crystal	system	method	remark	result
bare W(110)	reaction HfCl4 → HfCl3* + Cl* at a full inhibitor layer of trimethoxy(propyl)silane (bound by Si(nPr)(OMe)3 → SiC5H13O2* + CH2O* + ½ H2; 2.0 per nm²), 1.48 nm² cell, gas at 10 Pa	transition-state theory on rev-vdW-DF2//r2SCAN+rVV10	not checked against measurements; a lower path may exist; from a constrained structure, not a true saddle; the inhibitors move aside, over an unknown barrier; the top may be a constrained point on the way into the layer; with estimated vibrations	Arrhenius activation energy of the reaction from the adsorbed state at 250 °C 1.39 eV; log10 of the rate constant from the adsorbed state in s⁻¹ at 250 °C 0.0; log10 of the backward rate constant (s⁻¹) at 250 °C 5.1; log₁₀ of the forward reaction rate per surface site (s⁻¹) at 250 °C, back reaction ignored -0.1
non-crystalline SiO2 with 4.1 surface OH groups per square nanometer	reaction Hacac → acac* + H* (by O-H scission, opening one of the surface's Si-O bonds; Hacac = acetylacetone (enol)), lateral cell area 1.45 nm², under 10 Pa of gas	transition-state theory on rev-vdW-DF2//r2SCAN+rVV10	this method missed its lab check on sticking probabilities; one patch of a glass that a learned potential made; the slab has a lower form; with estimated vibrations	Arrhenius activation energy of the reaction from the adsorbed state at 250 °C 1.34 eV; log10 of the rate constant from the adsorbed state in s⁻¹ at 250 °C -0.9; log10 of the backward rate constant (s⁻¹) at 250 °C 3.4; log₁₀ of the forward reaction rate per surface site (s⁻¹) at 250 °C, back reaction ignored -5.3
2×1-reconstructed Si(100) with both atoms of each dimer terminated by one Cl apiece	reaction Cl* + SiH3Cl → H* + SiH2Cl2, lateral cell area 1.18 nm², under 10 Pa of gas	transition-state theory on rev-vdW-DF2//r2SCAN+rVV10	this method missed its lab check on sticking probabilities	Arrhenius activation energy of the reaction from the adsorbed state at 250 °C 1.38 eV; log10 of the rate constant from the adsorbed state in s⁻¹ at 250 °C -2.2; log10 of the backward rate constant (s⁻¹) at 250 °C -3.1; log10 of the reactive sticking coefficient at 250 °C -16.2
amorphous Si3N4 with 4.3×10¹⁴ cm⁻² NH2 and 4.3×10¹⁴ cm⁻² NH	reaction N-H* + HfCp(NMe2)3 → N-Hf(C5H5)(NMe2)2* + HNMe2 (HfCp(NMe2)3 = (cyclopentadienyl)tris(dimethylamido)hafnium) at a full inhibitor layer of 2,2,6,6-tetramethyl-3,5-heptanedione (enol) (bound by Hthd + NH2* → C11H19O2* + NH3; 1.7 per nm²), less one molecule per cell,, lateral cell area 1.16 nm², under 10 Pa of gas	transition-state theory on optB88-vdW//r2SCAN+rVV10	not checked against measurements; its edge-sharing tetrahedra may be unusually reactive; one patch of a glass that a learned potential made; the reference layer relaxed to a lower form; the slab has a lower form; with estimated vibrations	Arrhenius activation energy of the reaction from the adsorbed state at 250 °C 0.95 eV; log10 of the rate constant from the adsorbed state in s⁻¹ at 250 °C 1.2; log10 of the backward rate constant (s⁻¹) at 250 °C 10.6; log10 of the reactive sticking coefficient at 250 °C -7.3
non-crystalline Al2O3 with 7.2 surface OH groups per square nanometer	reaction O-H* + MoO2Cl2 → O-MoO2Cl* + HCl at a full inhibitor layer of (diethylamino)trimethylsilane (bound by SiMe3(NEt2) + H* → SiC3H9* + C4H11N; 2.7 per nm²), lateral cell area 1.11 nm², under 10 Pa of gas	transition-state theory on ωB97M-V//r2SCAN+rVV10	not checked against measurements; one patch of a glass that a learned potential made; the slab has a lower form; with estimated vibrations	Arrhenius activation energy of the reaction from the adsorbed state at 400 °C 0.78 eV; log10 of the rate constant from the adsorbed state in s⁻¹ at 400 °C 7.4; log10 of the backward rate constant (s⁻¹) at 400 °C 8.3; log10 of the reactive sticking coefficient at 400 °C -6.4
clean Ru(0001) surface	reaction TaCl5 → TaCl4* + Cl*, lateral cell area 1.01 nm², under 10 Pa of gas	transition-state theory on optB88-vdW//r2SCAN+rVV10	r2SCAN+rVV10 missed its lab check on sticking probabilities	Arrhenius activation energy of the reaction from the adsorbed state at 250 °C 0.13 eV; log10 of the rate constant from the adsorbed state in s⁻¹ at 250 °C 11.3; log10 of the backward rate constant (s⁻¹) at 250 °C 5.1; log10 of the reactive sticking coefficient at 250 °C 0.0
non-crystalline HfO2 with 6.7 surface OH groups per square nanometer	reaction O-H* + Hf(NMe2)4 → O-Hf(NMe2)3* + HNMe2 (Hf(NMe2)4 = tetrakis(dimethylamido)hafnium) at a full inhibitor layer of pivalic acid (bound by tBuCOOH + OH* → C5H9O2* + H2O; 3.3 per nm²), less one molecule per cell,, lateral cell area 1.19 nm², under 10 Pa of gas	transition-state theory on r2SCAN+rVV10	not checked against measurements; one patch of a glass that a learned potential made; with estimated vibrations	Arrhenius activation energy of the reaction from the adsorbed state at 250 °C 0.96 eV; log₁₀ of the Arrhenius prefactor for the surface reaction starting from the adsorbed state, in s⁻¹, at 250 °C 7.9; log10 of the rate constant from the adsorbed state in s⁻¹ at 250 °C -1.3; log10 of the backward rate constant (s⁻¹) at 250 °C 8.5; log10 of the reactive sticking coefficient at 250 °C -11.4
non-crystalline Ta2O5 with 4.7 surface OH groups per square nanometer	reaction [C2H5O]* + MoCl5 → Cl* + [C2H5O]MoCl4 at a full inhibitor layer of ethanol (bound by EtOH + OH* → C2H5O* + H2O; 4.7 per nm²), less one molecule per cell,, lateral cell area 1.27 nm², under 10 Pa of gas	transition-state theory on rev-vdW-DF2//r2SCAN+rVV10	not checked against measurements; from a constrained structure, not a true saddle; one patch of a glass that a learned potential made; the slab has a lower form; the top may be a constrained point on the way into the layer; with estimated vibrations	Arrhenius activation energy of the reaction from the adsorbed state at 400 °C 0.70 eV; log10 of the rate constant from the adsorbed state in s⁻¹ at 400 °C 7.3; log10 of the reactive sticking coefficient at 400 °C -3.7
bare Pt(111)	reaction EtOH → C2H5O* + H* (by C-H scission; EtOH = ethanol), 1.07 nm² cell, gas at 10 Pa	transition-state theory on r2SCAN+rVV10	this method missed its lab check on sticking probabilities; its electronic state is in doubt	Arrhenius activation energy of the reaction from the adsorbed state at 250 °C 0.46 eV; log₁₀ of the Arrhenius prefactor for the surface reaction starting from the adsorbed state, in s⁻¹, at 250 °C 13.2; log10 of the rate constant from the adsorbed state in s⁻¹ at 250 °C 8.8; log10 of the backward rate constant (s⁻¹) at 250 °C 3.8; log10 of the reactive sticking coefficient at 250 °C -0.6
clean Mo(110) surface	reaction Mo(PhEt)2 → C16H19Mo* + H* (by C-H scission; Mo(PhEt)2 = bis(ethylbenzene)molybdenum) at a full inhibitor layer of butanethiol (bound by BuSH → C4H9S* + ½ H2; 5.9 per nm²), lateral cell area 1.54 nm², under 10 Pa of gas	transition-state theory on rev-vdW-DF2//r2SCAN+rVV10	not checked against measurements; from a constrained structure, not a true saddle; the inhibitors move aside, over an unknown barrier; with estimated vibrations	Arrhenius activation energy of the reaction from the adsorbed state at 250 °C 4.45 eV; log10 of the rate constant from the adsorbed state in s⁻¹ at 250 °C -30.4
clean Co(0001) surface	reaction [C2H5O]* + MoO2Cl2 → Cl* + [C2H5O]MoO2Cl* at a full inhibitor layer of ethanol (bound by EtOH → C2H5O* + ½ H2; 5.4 per nm²), less one molecule per cell,, lateral cell area 1.47 nm², under 10 Pa of gas	transition-state theory on optB88-vdW//r2SCAN+rVV10	not checked against measurements; a lower path may exist; from a constrained structure, not a true saddle; the reference layer relaxed to a lower form; the top may be a constrained point on the way into the layer; with estimated vibrations	Arrhenius activation energy of the reaction from the adsorbed state at 400 °C 1.66 eV; log10 of the rate constant from the adsorbed state in s⁻¹ at 400 °C 1.2; log10 of the backward rate constant (s⁻¹) at 400 °C -2.6; log10 of the reactive sticking coefficient at 400 °C -1.7
TiN(111) ending in a complete oxygen layer at the would-be nitrogen sites, with every third O atom bonded to H	reaction O-H* + Hf(NO3)4 → O-Hf(NO3)3* + HNO3, lateral cell area 0.93 nm², under 10 Pa of gas	transition-state theory on r2SCAN+rVV10	this method missed its lab check on sticking probabilities; a lower path may exist; includes a rearrangement of the surface	Arrhenius activation energy of the reaction from the adsorbed state at 250 °C 1.31 eV; log₁₀ of the Arrhenius prefactor for the surface reaction starting from the adsorbed state, in s⁻¹, at 250 °C 13.7; log10 of the rate constant from the adsorbed state in s⁻¹ at 250 °C 1.2